DFT results

At the HSE06 level, the Sc_Hf-F_O associate in baddeleyite-type HfO2 (charge +1, spin 1/2, on the O site with 3 Hf at a mean 2.08 Å, about C1 symmetry, nucleus: Hf with 7 O at 2.04 to 2.23 Å, 2.23 Å from the atom with the most spin) shows an integrated spin magnetization in the atom's Voronoi volume of -0.013 electrons, a site-projected net spin of p character (PAW sphere) of -0.001 electrons and a d-projected spin magnetization within the atom's PAW sphere of -0.012 electrons.
According to r2SCAN on HSE06 geometries, Sc on Si's site next to interstitial F in 4H-SiC (space group P63mc) (4H polytype, charge -1, spin 1/2, on the quasi-cubic site of Si, about C1 symmetry, nucleus: C with 3 Si at 1.81 to 1.92 Å and 1 Sc at 2.26 Å, with the most spin) (remark: this charge is never the stable one) has an integrated spin magnetization in the atom's Voronoi volume of 0.578 electrons.